Simulation summary

r2SCAN+rVV10 predicts that a rearranged form of bare C54-TiSi2(001), after adsorbing 30.6 F per nm² (1.57 nm² cell) (remark: a rebuilt layer, which a real surface needn't reach; from a provisional projection) has a mean ICOHP of the intact back bonds to Si, Ti before the modification (surface Si bonded to 1 F of the added atoms) of -2.84 eV and a mean ICOHP of the intact back bonds to Si, Ti after the modification (surface Si bonded to 1 F of the added atoms) of -2.97 eV.